Compound & Space group & Case & Method & Remark & Ionization energy [eV] \\
\hline
monoclinic InNbP2Br2 & Pm & 2D sheet, 2L & r2SCAN & doubtful & 6.0 \\
Sn2S3Se & Cm & sheet, 3 layers & HSE06@PBE & doubtful & 6.5 \\
orthorhombic ordered Sn0.5Ge0.5Se0.5Te0.5 & Pmc2_1 & 2D sheet, 3L & HSE06@PBE & doubtful & 4.5 \\
monoclinic magnesium cadmium zinc oxide MgCd2Zn3O6 (100) surface & C2 & 10.1 Å thick film & r2SCAN & - & 5.9 \\